Computed values

Task: estimate the r2SCAN+rVV10 result for a single Au adatom on TiN(111), with a full layer of F in the places of the next N (remark: the adatom is metastable, as it's lower once it enters or rearranges the surface; an idealized termination).
Answer: shortest interatomic distance to Ti at the equilibrium adsorption site (lowest in energy) 2.66 Å, perpendicular height over the clean surface's highest atom, in the most favorable site 1.71 Å, net Bader charge at the lowest-energy adsorption site -0.40 e and adatom local spin magnetic moment, magnitude, by Hirshfeld analysis at the energetically most favourable site 0.04 μB

Q: What does DFT-PBEsol give for a single magnesium adatom at an A-type step, with its square microfacet, on Ti(0001)?
A: The shortest distance to an Ti atom at the bottom of the step is 2.87 Å and the absolute Hirshfeld spin moment at the foot of the step is 0.00 μB.